According to ωB97X-D3(BJ), a ligand-exchange intermediate for PtF6(g) + BCl3(g) → PtClF5(g) + BCl2F(g) (triplet, whose only reacting bonds are the old Pt-F and the new B-F) has a d(B–F) for the bond formed by the reaction of 1.52 Å and a Mayer bond order for the boron–fluorine bond established in the course of the reaction of 0.74.